Computed values

additional Cl atom in a-W2C, in one cell, at the most stable site, with nearby atoms W 2.38, W 2.44, W 2.47, W 2.82, W 3.04, W 3.04 Å away by r²SCAN (remark: a most stable site has a host atom moved to another place, and a lower one may have been missed; a learned potential made the glass) → vibrational frequency of Cl in the fixed host (lowest of three modes) 227 cm⁻¹, vibrational frequency of Cl in the fixed host (middle of three modes) 254 cm⁻¹, vibrational frequency of Cl in the fixed host (highest of three modes) 352 cm⁻¹